KHf2SbS6 [P-31m] / r2SCAN+rVV10 / crystal density 4.30 g/cm^3 / energy relative to competing phases 6 meV per atom / crystal binding energy relative to isolated atoms 4.98 eV per atom
Ca2InGa2GeSi2O12F [P21/m] / r2SCAN / electron effective mass for density of states calculations 0.43 mₑ / hole density-of-states effective mass 3.78 mₑ / minimum energy separation to the next conduction band for states near the CBM 1.48 eV / m*e along the lightest axis 0.40 mₑ / maximum directional electron effective mass 0.49 mₑ / absolute CBM offset between spin channels 0.00 eV
Ti3O3N2 [Cmcm] / r2SCAN with independent particles and G0W0's gap, where absorption reaches 1 per μm (remark: by direct transitions alone, 0.14 eV above the indirect gap) / absorption onset (α = 1 μm⁻¹) 2.97 eV
SrTi2O5 [C2] / r2SCAN / modulus of elasticity in shear 80 GPa / elastic modulus (E) 205 GPa